We ran DFT-r2SCAN on Sc6RhIn2 (P-62m) and found that its shear modulus G is 36.4 GPa, its Young's modulus (Y) is 93.8 GPa, its Poisson ratio is 0.29, its D_calc is 4.91 g/cc, its modulus of hydrostatic compression is 73.4 GPa and its elastic anisotropy (universal index) is 0.19.
We ran DFT-r2SCAN on Ru2 Sc4 Sn5 (P2/m) and found that its shear modulus G is 44.7 GPa, its Young's modulus (Y) is 114 GPa, its Poisson ratio is 0.27, its D_calc is 6.90 g/cc, its modulus of hydrostatic compression is 82.0 GPa and its elastic anisotropy (universal index) is 0.08.
We ran r²SCAN+rVV10 on Cu₂SO₄ (dicopper sulfate) (Fddd) and found that its shear modulus G is 24.4 GPa, its Young's modulus (Y) is 65.6 GPa, its Poisson ratio is 0.35, its D_calc is 4.36 g/cc, its modulus of hydrostatic compression is 46.6 GPa and its elastic anisotropy (universal index) is 5.6. Measurements on Cu2SO4 (Fddd) find a density of 3.605 g/cm³.
We ran r²SCAN+rVV10 on P2 S6 Te1 (R3) and found that its shear modulus G is 10.9 GPa, its Young's modulus (Y) is 28.1 GPa, its Poisson ratio is 0.28, its D_calc is 2.98 g/cc, its modulus of hydrostatic compression is 18.9 GPa and its elastic anisotropy (universal index) is 3.1.
We ran r²SCAN+rVV10 on Y6As2Te3S (C2/m) and found that its shear modulus G is 47.6 GPa, its Young's modulus (Y) is 118 GPa, its Poisson ratio is 0.24, its D_calc is 5.84 g/cc, its modulus of hydrostatic compression is 76.6 GPa and its elastic anisotropy (universal index) is 1.1.
When Cs2PoBr6 (Fm-3m) is calculated with r²SCAN+rVV10, the shear modulus G is 8.4 GPa, the Young's modulus (Y) is 21.3 GPa, the Poisson ratio is 0.27, the D_calc is 4.82 g/cc, the modulus of hydrostatic compression is 15.2 GPa and the elastic anisotropy (universal index) is 0.39. Experimentally, it has a density of 4.75 g/cm³ (face-centered cubic).
When Ca2 Cu1 Mg2 P3 (P6₃/mmc) is calculated with DFT-r2SCAN, the shear modulus G is 49.2 GPa, the Young's modulus (Y) is 119 GPa, the Poisson ratio is 0.21, the D_calc is 2.93 g/cc, the modulus of hydrostatic compression is 66.5 GPa and the elastic anisotropy (universal index) is 0.07.
We ran DFT-r2SCAN on Al8 La3 Sc1 (P3m1) and found that its shear modulus G is 47.8 GPa, its Young's modulus (Y) is 118 GPa, its Poisson ratio is 0.23, its D_calc is 4.37 g/cc, its modulus of hydrostatic compression is 72.7 GPa and its elastic anisotropy (universal index) is 0.08.
We ran DFT-r2SCAN on Cu4 Ga1 Si3 Sr2 (P4̄m2) and found that its shear modulus G is 50.5 GPa, its Young's modulus (Y) is 127 GPa, its Poisson ratio is 0.25, its D_calc is 5.53 g/cc, its modulus of hydrostatic compression is 85.2 GPa and its elastic anisotropy (universal index) is 0.46.
When MoO₃ (molybdic anhydride) (P6₃/m) is calculated with DFT-r2SCAN, the shear modulus G is 27.5 GPa, the Young's modulus (Y) is 67.4 GPa, the Poisson ratio is 0.23, the D_calc is 3.88 g/cc, the modulus of hydrostatic compression is 31.6 GPa and the elastic anisotropy (universal index) is 1.8. In experiments on MoO3 (Pnma), the density is 4.69 g/cm³ (298 K).
We ran r²SCAN+rVV10 on (C₂H₁₀N₂)Br₂ (C2/m) and found that its shear modulus G is 8.5 GPa, its Young's modulus (Y) is 22.3 GPa, its Poisson ratio is 0.30, its D_calc is 2.20 g/cc, its modulus of hydrostatic compression is 18.6 GPa and its elastic anisotropy (universal index) is 1.5.
When La1 Mg2 Si2 (P4/mmm) is calculated with DFT-r2SCAN, the shear modulus G is 53.7 GPa, the Young's modulus (Y) is 128 GPa, the Poisson ratio is 0.19, the D_calc is 3.73 g/cc, the modulus of hydrostatic compression is 69.4 GPa and the elastic anisotropy (universal index) is 0.18.
When SrAg2InGe (Imm2) is calculated with DFT-r2SCAN, the shear modulus G is 25.3 GPa, the Young's modulus (Y) is 66.6 GPa, the Poisson ratio is 0.31, the D_calc is 6.97 g/cc, the modulus of hydrostatic compression is 59.4 GPa and the elastic anisotropy (universal index) is 0.42.
When Cr1 S4 Ti2 (C2/m) is calculated with DFT-r2SCAN, the shear modulus G is 54.6 GPa, the Young's modulus (Y) is 132 GPa, the Poisson ratio is 0.21, the D_calc is 3.85 g/cc, the modulus of hydrostatic compression is 75.3 GPa and the elastic anisotropy (universal index) is 0.33.
When Y2IrSn (P21/m) is calculated with DFT-r2SCAN, the shear modulus G is 35.1 GPa, the Young's modulus (Y) is 91.6 GPa, the Poisson ratio is 0.31, the D_calc is 8.12 g/cc, the modulus of hydrostatic compression is 77.5 GPa and the elastic anisotropy (universal index) is 0.83.
We ran DFT-r2SCAN on In2 Pt2 Ru1 Sn1 Y3 (Amm2) and found that its shear modulus G is 42.7 GPa, its Young's modulus (Y) is 113 GPa, its Poisson ratio is 0.33, its D_calc is 9.53 g/cc, its modulus of hydrostatic compression is 109 GPa and its elastic anisotropy (universal index) is 0.34.
We ran DFT-r2SCAN on Hg2 I1 Na1 O2 (P6₂22) and found that its shear modulus G is 12.3 GPa, its Young's modulus (Y) is 33.2 GPa, its Poisson ratio is 0.35, its D_calc is 7.40 g/cc, its modulus of hydrostatic compression is 34.3 GPa and its elastic anisotropy (universal index) is 4.1.
We ran r²SCAN+U on Ba2 Cr1 O6 Y1 (Fm3̄m) and found that its shear modulus G is 42.9 GPa, its Young's modulus (Y) is 117 GPa, its Poisson ratio is 0.37, its D_calc is 6.11 g/cc, its modulus of hydrostatic compression is 150 GPa and its elastic anisotropy (universal index) is 2.6.
We ran DFT-r2SCAN on Ir1 Ni1 Rh1 (Imm2) and found that its shear modulus G is 145 GPa, its Young's modulus (Y) is 374 GPa, its Poisson ratio is 0.29, its D_calc is 15.2 g/cc, its modulus of hydrostatic compression is 297 GPa and its elastic anisotropy (universal index) is 0.39.
We ran DFT-r2SCAN on Al1 Ge2 Ru3 Sc3 (P6̄2m) and found that its shear modulus G is 87.7 GPa, its Young's modulus (Y) is 221 GPa, its Poisson ratio is 0.26, its D_calc is 7.02 g/cc, its modulus of hydrostatic compression is 155 GPa and its elastic anisotropy (universal index) is 0.14.
When Au1 N1 Zr3 (Pm3̄m) is calculated with DFT-r2SCAN, the shear modulus G is 81.7 GPa, the Young's modulus (Y) is 211 GPa, the Poisson ratio is 0.29, the D_calc is 9.16 g/cc, the modulus of hydrostatic compression is 170 GPa and the elastic anisotropy (universal index) is 0.32.
We ran r²SCAN+rVV10 on CoSc7I12 (R-3) and found that its shear modulus G is 16.2 GPa, its Young's modulus (Y) is 39.3 GPa, its Poisson ratio is 0.22, its D_calc is 4.87 g/cc, its modulus of hydrostatic compression is 23.0 GPa and its elastic anisotropy (universal index) is 0.25.
We ran DFT-r2SCAN on As2 Bi2 Hf1 Zr3 (P3m1) and found that its shear modulus G is 59.7 GPa, its Young's modulus (Y) is 151 GPa, its Poisson ratio is 0.27, its D_calc is 9.23 g/cc, its modulus of hydrostatic compression is 108 GPa and its elastic anisotropy (universal index) is 0.93.
We ran DFT-r2SCAN on Al10 Fe2 Tb1 (Cmcm) and found that its shear modulus G is 76.4 GPa, its Young's modulus (Y) is 184 GPa, its Poisson ratio is 0.20, its D_calc is 4.49 g/cc, its modulus of hydrostatic compression is 102 GPa and its elastic anisotropy (universal index) is 0.10.
When As1 Co1 Hf1 Zr1 (P2₁/m) is calculated with DFT-r2SCAN, the shear modulus G is 85.0 GPa, the Young's modulus (Y) is 213 GPa, the Poisson ratio is 0.25, the D_calc is 9.63 g/cc, the modulus of hydrostatic compression is 142 GPa and the elastic anisotropy (universal index) is 0.35.
When Ag₂S₂O₇ (silver(I) disulfate) (P1̄) is calculated with DFT-r2SCAN, the shear modulus G is 10.3 GPa, the Young's modulus (Y) is 28.6 GPa, the Poisson ratio is 0.39, the D_calc is 4.43 g/cc, the modulus of hydrostatic compression is 38.6 GPa and the elastic anisotropy (universal index) is 2.3.
We ran DFT-r2SCAN on Co2 Ga1 (I4/mmm) and found that its shear modulus G is 64.0 GPa, its Young's modulus (Y) is 170 GPa, its Poisson ratio is 0.32, its D_calc is 8.85 g/cc, its modulus of hydrostatic compression is 158 GPa and its elastic anisotropy (universal index) is 3.2.
When Ga3 Mg2 Zn1 (Cm) is calculated with DFT-r2SCAN, the shear modulus G is 28.8 GPa, the Young's modulus (Y) is 74.9 GPa, the Poisson ratio is 0.30, the D_calc is 4.92 g/cc, the modulus of hydrostatic compression is 61.3 GPa and the elastic anisotropy (universal index) is 1.4.
We ran DFT-r2SCAN on Ca3 Ir1 N3 (P6₃/m) and found that its shear modulus G is 43.1 GPa, its Young's modulus (Y) is 112 GPa, its Poisson ratio is 0.30, its D_calc is 5.15 g/cc, its modulus of hydrostatic compression is 92.3 GPa and its elastic anisotropy (universal index) is 1.1.
We ran DFT-r2SCAN on B2 Cu5 Pt5 (F4̄3m) and found that its shear modulus G is 50.6 GPa, its Young's modulus (Y) is 141 GPa, its Poisson ratio is 0.39, its D_calc is 14.7 g/cc, its modulus of hydrostatic compression is 222 GPa and its elastic anisotropy (universal index) is 0.01.
We ran DFT-r2SCAN on Au2 Bi2 In2 Rh1 (C2/m) and found that its shear modulus G is 22.9 GPa, its Young's modulus (Y) is 62.9 GPa, its Poisson ratio is 0.37, its D_calc is 11.3 g/cc, its modulus of hydrostatic compression is 81.9 GPa and its elastic anisotropy (universal index) is 3.3.
When Ir6 Sc1 W1 (P4/mmm) is calculated with DFT-r2SCAN, the shear modulus G is 201 GPa, the Young's modulus (Y) is 499 GPa, the Poisson ratio is 0.24, the D_calc is 19.5 g/cc, the modulus of hydrostatic compression is 317 GPa and the elastic anisotropy (universal index) is 0.42.